ordered PbS0.625Se0.375 (Cm), Sb_Se (site 3 of 3), 16.7% Sb-doped; GAM; calculated largest Eg near the Fermi energy 0.393 eV; calculated gap between the highest occupied and lowest unoccupied levels 0.000 eV
Ga2Al2BAs5 (R3m), Sn_Al (site 2 of 2), site fraction 1/8; TM; calculated largest Eg near the Fermi energy 0.378 eV; calculated gap between the highest occupied and lowest unoccupied levels 0.000 eV
monazite-type calcium sulphate, neutral V_O (site 1 of 4), 24 atoms/cell; vdW-DF3-opt1; calculated largest Eg near the Fermi energy 5.029 eV; calculated gap between the highest occupied and lowest unoccupied levels 5.029 eV
Y3Sc5N8 (C2/m); DD-RSH-CAM; calculated largest Eg near the Fermi energy 1.064 eV; calculated gap between the highest occupied and lowest unoccupied levels 1.064 eV
Sc2IrBiO8 (Cmmm), neutral Ir_Sc, 24 atoms/cell; HSE06 (remark: not the ground state); calculated largest Eg near the Fermi energy 0.472 eV; calculated gap between the highest occupied and lowest unoccupied levels 0.130 eV; total spin magnetic moment of the cell 2 Bohr magnetons; maximum site-projected spin moment 0.958 Bohr magnetons
wurtzite-stannite MgCu2SiSe4, Rh_Si, site fraction 1/4; HSE06; calculated largest Eg near the Fermi energy 0.793 eV; calculated gap between the highest occupied and lowest unoccupied levels 0.634 eV; total spin magnetic moment of the cell 1 Bohr magnetons; maximum site-projected spin moment 0.511 Bohr magnetons
polonium(IV) oxide (PoO2) (Fm-3m), Sb_Po, site fraction 1/16; r²SCAN0 (remark: doubtful); calculated largest Eg near the Fermi energy 1.938 eV
AsOF (P21/c), P_As, site fraction 1/8; DD-r²SCANH; calculated largest Eg near the Fermi energy 6.894 eV; calculated gap between the highest occupied and lowest unoccupied levels 6.894 eV
Ag4TiSe4 (I-4), Te_Se, site fraction 1/20; M08-SO; calculated largest Eg near the Fermi energy 3.815 eV; calculated gap between the highest occupied and lowest unoccupied levels 3.815 eV
rock-salt cadmium(II) sulfide (Fm-3m), Sr_Cd, site fraction 1/16; HSE06; calculated largest Eg near the Fermi energy 1.180 eV; calculated gap between the highest occupied and lowest unoccupied levels 1.180 eV [measured: undoped CdS (hexagonal, P63mc): band gap = 2.42 eV]
InGa5AlP7 (Imm2); HSE06; calculated largest Eg near the Fermi energy 2.117 eV; calculated gap between the highest occupied and lowest unoccupied levels 2.117 eV
Cs2ThBr5I (I4mm), neutral V_Br (3-fold site), 36 atoms/cell; r2SCAN; calculated largest Eg near the Fermi energy 3.443 eV; calculated gap between the highest occupied and lowest unoccupied levels 0.533 eV